Simulation summary

Be19B2C9 (P63mc) by r2SCANh -> calculated E<sub>g</sub> 0.32 eV
Cu<sub>2</sub>VO<sub>3</sub> (P1) by r2SCAN+U -> calculated E<sub>g</sub> 0.24 eV
Ba<sub>2</sub>MgIrO<sub>6</sub> (Fm-3m) by r²SCAN -> calculated E<sub>g</sub> 0.48 eV
Mg<sub>8</sub>VO<sub>9</sub> (P-3m1) by HSE06 -> calculated E<sub>g</sub> 3.16 eV
CuTaF<sub>6</sub> (I4/m) by r²SCAN -> calculated E<sub>g</sub> 1.33 eV
Ba<sub>2</sub>CoS<sub>3</sub> (Pnma) by r²SCAN -> calculated E<sub>g</sub> 1.23 eV
YNiBO4 (P21/m) by r2SCAN+U -> calculated E<sub>g</sub> 3.83 eV
Ni<sub>6</sub>GaAs<sub>5</sub> (Pmmn) by r2SCAN+rVV10 -> calculated E<sub>g</sub> 0.00 eV
MnP-type vanadium monosulfide, non-spin-polarized by r²SCAN -> calculated E<sub>g</sub> 0.00 eV
SbI<sub>2</sub>Cl (P-1) by HSE06 -> calculated E<sub>g</sub> 2.81 eV
MgGa<sub>2</sub>GeO<sub>6</sub> (P2/c) by r²SCAN -> calculated E<sub>g</sub> 1.64 eV
MgMn<sub>3</sub>O<sub>4</sub> (P-43m) by HSE06 -> calculated E<sub>g</sub> 2.17 eV
BeCN<sub>2</sub> (Cc) by HSE06 -> calculated E<sub>g</sub> 2.39 eV
γ-TiCu (P4/nmm) by r²SCAN -> calculated E<sub>g</sub> 0.00 eV
KTi(CN2)2 (R-3m) by r²SCAN -> calculated E<sub>g</sub> 0.87 eV
Zr<sub>2</sub>SiN<sub>4</sub> (P2<sub>1</sub>2<sub>1</sub>2<sub>1</sub>) by r²SCAN -> calculated E<sub>g</sub> 2.03 eV
K<sub>3</sub>(TeO<sub>3</sub>)I (P3) by HSE06 -> calculated E<sub>g</sub> 5.06 eV
zirconium(IV) carbonate (Zr(CO<sub>3</sub>)<sub>2</sub>) (C2/c) by r2SCAN+rVV10 -> calculated E<sub>g</sub> 3.61 eV
LaVF7 (P21/c) by r2SCAN+U+rVV10 -> calculated E<sub>g</sub> 1.35 eV
Ca<sub>11</sub>La<sub>3</sub>Sm<sub>2</sub>O<sub>14</sub> (P4mm) by r2SCAN0 (remark: 4f levels left out) -> calculated E<sub>g</sub> 0.00 eV
Mn<sub>2</sub>Co<sub>4</sub>GeP (P4/mmm) by r²SCAN -> calculated E<sub>g</sub> 0.00 eV
BaPbZr<sub>2</sub>O<sub>6</sub> (R3) by HSE06 -> calculated E<sub>g</sub> 4.86 eV
Cu<sub>2</sub>Co<sub>3</sub>O<sub>4</sub> (Pca2<sub>1</sub>) by r2SCAN+U -> calculated E<sub>g</sub> 0.38 eV
LiBe<sub>2</sub>AlO<sub>4</sub> (R-3m) by HSE06 -> calculated E<sub>g</sub> 9.01 eV